According to r²SCAN, an In atom (neighbours O at 2.03, 2.16, 2.21 and 2.24 Å; nearest metal In at 3.03 Å; 2.46 Å from the defect) at an O vacancy (charge +1; the missing O was bonded to 2 In and 2 Zn; nearest metals In at 2.2 Å, Zn at 2.4 Å, In at 2.5 Å, Zn at 2.6 Å and Ga at 3.7 Å) in low-density non-crystalline InGaZnO₄ (mass density 5.24 g/cm³) (remark: a learned potential made the glass; this form is never the stable one in HSE06) has a net s spin on the atom (in its PAW sphere) of 0.058 electrons, a net p spin on the atom (in its PAW sphere) of 0.035 electrons and a net d spin on the atom (in its PAW sphere) of 0.007 electrons. According to r²SCAN, an In atom (neighbours O at 2.04, 2.11, 2.15, 2.15 and 2.17 Å; nearest metal Zn at 3.12 Å; 2.61 Å from the defect) at an O vacancy (charge +1; the missing O was bonded to 3 In and 1 Ga; nearest metals In at 2.4 Å, In at 2.4 Å, In at 2.6 Å, Ga at 2.9 Å and Zn at 3.1 Å) in amorphous InGaZnO_x (In/Ga/Zn molar ratio 1/2/1) (remark: a learned potential made the glass; it may ionize in a larger cell; this form is never the stable one in HSE06) has a net s spin on the atom (in its PAW sphere) of 0.004 electrons, a net p spin on the atom (in its PAW sphere) of -0.001 electrons and a net d spin on the atom (in its PAW sphere) of 0.000 electrons. At the LAK on r2SCAN geometries level, an In atom (neighbours O at 2.10, 2.10, 2.10, 2.15 and 2.27 Å; nearest metal Ga at 2.98 Å; 4.73 Å from the defect) at an O vacancy (charge +1; the missing O was bonded to 1 In and 2 Ga; nearest metals In at 2.1 Å, Ga at 2.1 Å, Ga at 2.8 Å, Ga at 3.2 Å and Ga at 3.3 Å) in amorphous InGaZnO_x (In/Ga/Zn molar ratio 1/3/2) (remark: a learned potential made the glass; it may ionize in a larger cell; this form is never the stable one in HSE06) shows a net s spin on the atom (in its PAW sphere) of 0.009 electrons, a net p spin on the atom (in its PAW sphere) of 0.003 electrons and a net d spin on the atom (in its PAW sphere) of 0.000 electrons. According to r²SCAN, an O atom (neighbours Ga at 1.81 Å (which has 4 O), Ga at 1.85 Å (4 O), In at 2.15 Å (5 O); 2.57 Å from the defect) at interstitial H (charge 0; as H on metal; nearest metals Ga at 2.2 Å, Ga at 2.9 Å, In at 3.1 Å, Ga at 3.3 Å and Ga at 3.3 Å) in non-crystalline In-Ga oxide of metal composition In:Ga = 1:5 (remark: a learned potential made the glass; the structure isn't a minimum in HSE06; this form is never the stable one in HSE06) has a net s spin on the atom (in its PAW sphere) of 0.002 electrons and a net p spin on the atom (in its PAW sphere) of 0.043 electrons. At the r²SCAN level, an O atom (neighbours Ga at 1.83 Å (which has 4 O), Zn at 2.00 Å (4 O), Zn at 2.04 Å (4 O), Ga at 2.21 Å (4 O); 3.37 Å from the defect) at an O vacancy (charge +1; the missing O was bonded to 2 Ga and 1 Zn; nearest metals Ga at 1.8 Å, Zn at 2.0 Å, Ga at 2.7 Å, Ga at 3.5 Å and Ga at 3.6 Å) in non-crystalline Ga-Zn oxide of metal composition Ga:Zn = 1:1 (remark: a learned potential made the glass; this form is never the stable one in HSE06) shows a net s spin on the atom (in its PAW sphere) of 0.005 electrons and a net p spin on the atom (in its PAW sphere) of 0.039 electrons. At the HSE06 on r2SCAN geometries level, an In atom (neighbours O at 2.11, 2.13, 2.18, 2.22, 2.27 and 2.36 Å; nearest metal In at 3.07 Å; 4.39 Å from the defect) at an O vacancy holding one H (charge 0; as H on metal; the missing O was bonded to 2 In, 1 Ga and 1 Zn; nearest metals In at 1.7 Å, In at 1.8 Å, Ga at 2.5 Å, Zn at 2.6 Å and Zn at 3.2 Å) in amorphous InGaZnO_x (In/Ga/Zn molar ratio 2/1/3) (remark: a learned potential made the glass; this form is never the stable one in HSE06) shows a net s spin on the atom (in its PAW sphere) of -0.001 electrons, a net p spin on the atom (in its PAW sphere) of -0.001 electrons and a net d spin on the atom (in its PAW sphere) of 0.000 electrons. At the LAK on r2SCAN geometries level, an O atom (neighbours Ga at 1.91 Å (which has 4 O), Zn at 2.00 Å (4 O), In at 2.20 Å (6 O), In at 2.30 Å (4 O); 3.32 Å from the defect) at an O vacancy holding one H (charge 0; as H on metal; the missing O was bonded to 2 In and 2 Zn; nearest metals In at 1.9 Å, Zn at 2.0 Å, Zn at 2.2 Å, In at 2.7 Å and Zn at 3.5 Å) in amorphous InGaZnO_x (In/Ga/Zn molar ratio 1/1/2) (remark: a learned potential made the glass; this form is never the stable one in HSE06) shows a net s spin on the atom (in its PAW sphere) of 0.005 electrons and a net p spin on the atom (in its PAW sphere) of 0.041 electrons. At the HSE06 on r2SCAN geometries level, a Ga atom (neighbours O at 1.81, 1.84 and 1.86 Å; nearest metal Ga at 2.73 Å; 1.86 Å from the defect) with the most spin in its sphere at an O vacancy holding one H (charge 0; as H on metal; the missing O was bonded to 2 Ga and 1 Zn; nearest metals Ga at 1.8 Å, Ga at 2.0 Å, Zn at 2.4 Å, Ga at 3.1 Å and Ga at 3.1 Å) in non-crystalline Ga-Zn oxide of metal composition Ga:Zn = 5:1 (remark: a learned potential made the glass; this form is never the stable one in HSE06) shows a net s spin on the atom (in its PAW sphere) of 0.053 electrons, a net p spin on the atom (in its PAW sphere) of 0.094 electrons and a net d spin on the atom (in its PAW sphere) of 0.019 electrons. According to LAK on r2SCAN geometries, an In atom (neighbours O at 2.12, 2.12, 2.16, 2.24, 2.27 and 2.38 Å; nearest metal In at 3.18 Å; 6.56 Å from the defect) at an O vacancy holding one H (charge 0; as H on metal; the missing O was bonded to 2 In and 1 Ga; nearest metals Ga at 1.9 Å, In at 2.2 Å, In at 2.3 Å, In at 3.4 Å and In at 3.5 Å) in non-crystalline In-Ga oxide of metal composition In:Ga = 2:1 (remark: a learned potential made the glass; this form is never the stable one in HSE06) has a net s spin on the atom (in its PAW sphere) of 0.002 electrons, a net p spin on the atom (in its PAW sphere) of 0.001 electrons and a net d spin on the atom (in its PAW sphere) of 0.001 electrons. According to LAK on r2SCAN geometries, a Zn atom (neighbours O at 1.97, 1.98, 2.01, 2.15 and 2.36 Å; nearest metal Zn at 2.76 Å; 4.82 Å from the defect) at interstitial H (charge 0; as a hydroxyl; nearest metals Ga at 2.4 Å, Zn at 2.5 Å, Ga at 2.6 Å, Zn at 2.7 Å and Zn at 2.8 Å) in non-crystalline Ga-Zn oxide of metal composition Ga:Zn = 1:2 (remark: a learned potential made the glass; this form is never the stable one in HSE06) has a net s spin on the atom (in its PAW sphere) of 0.003 electrons, a net p spin on the atom (in its PAW sphere) of 0.002 electrons and a net d spin on the atom (in its PAW sphere) of 0.001 electrons. At the r²SCAN level, an In atom (neighbours O at 2.06, 2.12, 2.16, 2.18 and 2.24 Å; nearest metal Zn at 2.92 Å; 4.49 Å from the defect) at interstitial H (charge 0; as a hydroxyl; nearest metals Ga at 2.1 Å, Ga at 2.4 Å, Zn at 2.4 Å, Ga at 2.6 Å and Ga at 3.3 Å) in amorphous InGaZnO_x (In/Ga/Zn molar ratio 1/4/1) (remark: a learned potential made the glass; it may ionize in a larger cell; this form is never the stable one in HSE06) shows a net s spin on the atom (in its PAW sphere) of 0.002 electrons, a net p spin on the atom (in its PAW sphere) of 0.000 electrons and a net d spin on the atom (in its PAW sphere) of 0.000 electrons. At the HSE06 on r2SCAN geometries level, a Ga atom (neighbours O at 1.88, 1.88, 1.91, 2.02 and 2.12 Å; nearest metal Ga at 2.98 Å; 2.51 Å from the defect) at interstitial H (charge 0; as H on metal; nearest metals Ga at 1.8 Å, Ga at 2.5 Å, Ga at 2.5 Å, Ga at 2.8 Å and Ga at 3.0 Å) in amorphous Ga₂O₃ (a-Ga₂O₃) (remark: a learned potential made the glass; this form is never the stable one in HSE06) shows a net s spin on the atom (in its PAW sphere) of -0.002 electrons, a net p spin on the atom (in its PAW sphere) of -0.003 electrons and a net d spin on the atom (in its PAW sphere) of 0.000 electrons. At the r²SCAN level, a Ga atom (neighbours O at 1.83, 1.85 and 1.86 Å; nearest metal Zn at 2.88 Å; 1.85 Å from the defect) with the most spin in its sphere at an O vacancy (charge +1; the missing O was bonded to 1 In, 1 Ga and 2 Zn; nearest metals Ga at 1.9 Å, Zn at 2.0 Å, Zn at 2.3 Å, In at 2.8 Å and Ga at 3.5 Å) in amorphous InGaZnO_x (In/Ga/Zn molar ratio 1/3/6) (remark: a learned potential made the glass; this form is never the stable one in HSE06) shows a net s spin on the atom (in its PAW sphere) of 0.052 electrons, a net p spin on the atom (in its PAW sphere) of 0.075 electrons and a net d spin on the atom (in its PAW sphere) of 0.013 electrons. According to r²SCAN, an O atom (neighbours Ga at 1.85 Å (which has 4 O), Zn at 1.90 Å (4 O), Zn at 2.00 Å (4 O); 2.37 Å from the defect) at interstitial H (charge 0; as H on metal; nearest metals Zn at 1.9 Å, In at 2.0 Å, Ga at 2.6 Å, In at 2.9 Å and Zn at 3.0 Å) in amorphous InGaZnO_x (In/Ga/Zn molar ratio 3/1/2) (remark: a learned potential made the glass; the structure isn't a minimum in HSE06; this form is never the stable one in HSE06) has a net s spin on the atom (in its PAW sphere) of 0.003 electrons and a net p spin on the atom (in its PAW sphere) of 0.098 electrons. According to HSE06 on r2SCAN geometries, a Ga atom (neighbours O at 1.86, 1.93, 1.96 and 2.04 Å; nearest metal Zn at 2.90 Å; 1.7 Å from the defect) at an O vacancy (charge +1; the missing O was bonded to 3 In and 1 Ga; nearest metals Ga at 1.7 Å, In at 2.2 Å, In at 2.5 Å, In at 2.9 Å and In at 3.4 Å) in amorphous InGaZnO_x (In/Ga/Zn molar ratio 3/1/1) (remark: a learned potential made the glass; this form is never the stable one in HSE06) has a net s spin on the atom (in its PAW sphere) of 0.041 electrons, a net p spin on the atom (in its PAW sphere) of 0.055 electrons and a net d spin on the atom (in its PAW sphere) of 0.011 electrons. At the HSE06 on r2SCAN geometries level, an In atom (neighbours O at 2.05, 2.07, 2.14 and 2.53 Å; nearest metal Ga at 2.83 Å; 1.96 Å from the defect) with the most spin in its sphere at an O vacancy (charge +1; the missing O was bonded to 2 In and 1 Ga; nearest metals Ga at 1.6 Å, In at 2.0 Å, Zn at 3.2 Å, Zn at 3.3 Å and In at 3.3 Å) in amorphous InGaZnO_x (In/Ga/Zn molar ratio 5/1/6) (remark: a learned potential made the glass; this form is never the stable one in HSE06) shows a net s spin on the atom (in its PAW sphere) of 0.061 electrons, a net p spin on the atom (in its PAW sphere) of 0.084 electrons and a net d spin on the atom (in its PAW sphere) of 0.012 electrons.